Simulation summary

Crystal, Space group, Method, Excess of the minimum direct energy gap over Eg as predicted by the optimally tuned hybrid [eV]
PbLaAlS4, P21, "an optimally tuned hybrid (PBE-based, with a spin-orbit correction)", 0.14
Ba2 O1 Te1, P4/nmm, "an optimally tuned hybrid (PBE-based, with a spin-orbit correction)", 0.00
BaCuScS3, Cmcm, "an optimally tuned hybrid (PBE-based, with a spin-orbit correction)", 0.24
CsLiCdSe2, I-4m2, "an optimally tuned hybrid (PBE-based, with a spin-orbit correction)", 0.00
Cd1 O6 Sb2, P-31m, "an optimally tuned hybrid (PBE-based, with a spin-orbit correction)", 0.36
Cs2 O3 Po1, P2_1/c, "an optimally tuned hybrid (PBE-based, with a spin-orbit correction)", 0.00
HgAl2Se4, Fd-3m, "an optimally tuned hybrid (PBE-based, with a spin-orbit correction)", 0.00
β-TeO3, -, "an optimally tuned hybrid (PBE-based, with a spin-orbit correction)", 0.01
Ge2 I2 Te1, P-3m1, "an optimally tuned hybrid (PBE-based, with a spin-orbit correction)", 0.00
Ba1 Cl4 Pb1, I4_1/amd, "an optimally tuned hybrid (PBE-based, with a spin-orbit correction)", 0.23
Li2 Pb1 S4 Sn1, I-42m, "an optimally tuned hybrid (PBE-based, with a spin-orbit correction)", 0.02
Na2TeO3, P21/c, "an optimally tuned hybrid (PBE-based, with a spin-orbit correction)", 0.06